First-principles data

Within r2SCAN+rVV10, a C6H4AgN5(021) slab (space group P-1) (outermost layer 2 H (out of AgCNH2), subsurface C2N (out of C3N2H), a half-occupied layer of N, a half-occupied layer of C, a half-occupied layer of N, CNH (out of C3N2H), AgCN (out of AgCNH2) and H) is found to have a perpendicular relaxation of the outermost hydrogen atoms away from the slab's central plane of 0.12 Å.
a B1 LaN(311) slab (outermost layer a half-occupied layer of La, subsurface N) was studied in DFT (r2SCAN), where its perpendicular relaxation of the outermost lanthanum atoms away from the slab's central plane equals -0.10 Å.
a D03 Fe3Si(110) slab (outermost layer Fe3Si, subsurface Fe3Si) was studied in DFT (r2SCAN), where its perpendicular relaxation of the outermost silicon atoms away from the slab's central plane equals -0.01 Å.
Within DFT (r2SCAN), the (100) surface of MgMnGe (space group P4/nmm) (ending in MgMnGe over MgMnGe) is found to have a perpendicular relaxation of the outermost magnesium atoms away from the slab's central plane of -0.28 Å, a perpendicular relaxation of the outermost manganese atoms away from the slab's central plane of -0.02 Å and a perpendicular relaxation of the outermost germanium atoms away from the slab's central plane of 0.03 Å.
a SrCoC2O6(1-11) slab (space group P-1) (outermost layer O, subsurface O and SrCoC2O2) was studied in r2SCAN+U, where its perpendicular relaxation of the outermost oxygen atoms away from the slab's central plane equals -0.15 Å.
The (100) surface of Pt2GaSn (space group P21/m) (ending in Ga over Sn) was studied in DFT (r2SCAN), where its perpendicular relaxation of the outermost gallium atoms away from the slab's central plane equals -0.40 Å.
Within DFT (r2SCAN), a Zn2Ho(011) slab (space group Imma) (outermost layer HoZn, subsurface Zn) is found to have a perpendicular relaxation of the outermost holmium atoms away from the slab's central plane of -0.04 Å and a perpendicular relaxation of the outermost zinc atoms away from the slab's central plane of -0.22 Å.
Within r2SCAN+U, a Co2V2O11Se2(10-2) slab (space group P21/m) (outermost layer 2 O (out of V2O2), subsurface O, 2 V (out of V2O2), 4 O, Co2O, Se, O, O2Se, O2Se, O, Se, Co2O, 4 O and V2O2) is found to have a perpendicular relaxation of the outermost oxygen atoms away from the slab's central plane of -0.01 Å.
a Sb16Se21S3(1-11) slab (space group P-1) (outermost layer 4 Se, subsurface 3 Se) was studied in r2SCAN+rVV10, where its perpendicular relaxation of the outermost selenium atoms away from the slab's central plane equals -0.19 Å.
a C32H24N2O8Rh2(001) slab (space group C2/m) (outermost layer H, subsurface C, 2 H, 2 C, 2 C, 2 H, C, H, C, C, 2 H and C2O2) was studied in r2SCAN+rVV10, where its perpendicular relaxation of the outermost hydrogen atoms away from the slab's central plane equals 0.29 Å.
The (201) surface of Y3HfN4 (space group Cmmm) (ending in N over Y3HfN2) was studied in DFT (r2SCAN), where its perpendicular relaxation of the outermost nitrogen atoms away from the slab's central plane equals -0.16 Å.
Within r2SCAN+U, a V5Cs2O13(110) slab (space group I4mm) (outermost layer O, subsurface O, a half-occupied layer of Cs, V and 2 O) is found to have a perpendicular relaxation of the outermost oxygen atoms away from the slab's central plane of 0.03 Å.
Within DFT (r2SCAN), a NiGe(31-2) slab (space group C2/m) (outermost layer 2 Ge, subsurface Ni) is found to have a perpendicular relaxation of the outermost germanium atoms away from the slab's central plane of 0.04 Å.
a GaMnTi2(100) slab (space group P4/mmm) (outermost layer a half-occupied layer of Ti, subsurface MnGa) was studied in DFT (r2SCAN), where its perpendicular relaxation of the outermost titanium atoms away from the slab's central plane equals -0.22 Å.
Within r2SCAN+U, a Ni4ZnO5(011) slab (space group Immm) (outermost layer a half-occupied layer of Zn, subsurface O) is found to have a perpendicular relaxation of the outermost zinc atoms away from the slab's central plane of -0.17 Å.
Within DFT (r2SCAN), a Ti3GeC(130) slab (space group Cmcm) (outermost layer Ge, subsurface 3 Ti) is found to have a perpendicular relaxation of the outermost germanium atoms away from the slab's central plane of 0.12 Å.